Simulation summary

Crystal; System; Method; Remark; Reaction barrier referenced to the separately adsorbed reactants [eV]
reaction Mo(CH3)Cp2Cl* + H* → MoCp2Cl* + CH4* on Mo(110); -; RPBE//rev-vdW-DF2; the barrier may be far too high, as the path may not begin at the reactant's lowest pose; 2.24
step in which adsorbed N2H4 and adsorbed F react to give adsorbed NH2NH and adsorbed HF on Ir(211); -; optB88-vdW//rev-vdW-DF2; "the same calculation in rev-vdW-DF2 missed its lab check; the top lies below the separated reactants or products"; 0.26
c-[C(CH2CH3)(O)CHCHCHCHCH]* + O* → c-[C(CH2CH3)(O)CHCCHCHCH]* + OH* on Ru(0001); -; rev-vdW-DF2; this method missed its lab check; 1.71
surface step TaCl2* + H* ⟶ TaCl* + HCl* on Al3Ta(110) terminated by Al; -; RPBE//rev-vdW-DF2; only an estimate, as no saddle converged; 1.75
reaction Rh(cod)(Cp)* + O* → Rh(cod)* + cyclo[CH(O)CHCHCHCH]* on Rh(111); cod: 1,5-cyclooctadiene; RPBE//rev-vdW-DF2; only an estimate, as no saddle converged; 0.72
the reaction NH3* + O* → NH2* + OH* on Al/Rh-terminated RhAl(110); -; rev-vdW-DF2; this method missed its lab check; 0.83
the reaction PtCl2(CO)2* + SiI3* → PtCl(CO)2* + SiClI3* on Si-terminated PtSi(011) (axes b < a < c); -; r2SCAN+rVV10//rev-vdW-DF2; "the same calculation in rev-vdW-DF2 missed its lab check; a pose with a barely broken bond is lower; the path may rise further; only an estimate, as no saddle converged; the top lies below the separated reactants or products"; -0.31
the reaction Ta(CH3)2(NH2)Cl2* + H* → Ta(CH3)(NH2)Cl2* + CH4* on N-terminated ε-TaN(10-11); -; rev-vdW-DF2; this method missed its lab check; 1.39
the reaction Ti(N(CH3)2)2Cl2* + H* → Ti(N(CH3)2)Cl2* + HN(CH3)2* on Al-terminated Al3Ti(110); -; r2SCAN+rVV10//rev-vdW-DF2; the same calculation in rev-vdW-DF2 missed its lab check; 1.36
reaction SiBr* + H* → HBr* + Si* on Si-terminated tetragonal WSi2(112); -; optB88-vdW//rev-vdW-DF2; the same calculation in rev-vdW-DF2 missed its lab check; 1.50
TiCl4(ad) + H(ad) → TiCl3(ad) + HCl(ad) on TiSi2(021) (C49 phase, Si termination, a < c < b); -; rev-vdW-DF2; "this method missed its lab check; the path may rise further; only an estimate, as no saddle converged"; 0.58
reaction WCp2* + H* → W(Cp)* + CpH* on W(110); -; RPBE//rev-vdW-DF2; "the saddle is only one stage's, and another may be higher; DFT didn't follow the whole path"; 1.73
the reaction AlH(CH3)2Cl* + CoCl* → AlH(CH3)Cl* + Co(CH3)Cl* on Al/Co-terminated CoAl(110); -; r2SCAN+rVV10//rev-vdW-DF2; "the same calculation in rev-vdW-DF2 missed its lab check; the energy of spin polarization is rev-vdW-DF2's; the program warned about an electronic state; a lower minimum lies just before the saddle; only an estimate, as no saddle converged; the slab's lower magnetic state isn't used; further bonds break past the saddle"; 0.49
surface reaction Al(CH3)2Cl* + TiF4* → Al(CH3)2ClF* + TiF3* on the Al-terminated γ-TiAl(110) surface; -; rev-vdW-DF2; "this method missed its lab check; a much lower path may exist"; 1.65
the reaction SiH4* + Cl* → SiH3* + HCl* on Si-terminated ZrSi2(021) (axes c < a < b); -; optB88-vdW//rev-vdW-DF2; "the same calculation in rev-vdW-DF2 missed its lab check; probably too high; only an estimate, as no saddle converged"; 1.58
reaction H2O* + O* → 2 OH* on Si-terminated hexagonal MoSi2(10-11); -; r2SCAN+rVV10//rev-vdW-DF2; the same calculation in rev-vdW-DF2 missed its lab check; 0.18
reaction Cu(acac)* + O* → Cu(CH3C(O)CHC(CH2)O)* + OH* on Cu(111); acac: acetylacetonate; rev-vdW-DF2; this method missed its lab check; 0.64
surface reaction SiCl(ads) + H(ads) → HCl(ads) + Si(ads) on Ni-terminated δ-Ni2Si(100) (lattice parameters b < a < c); -; optB88-vdW//rev-vdW-DF2; the same calculation in rev-vdW-DF2 missed its lab check; 1.29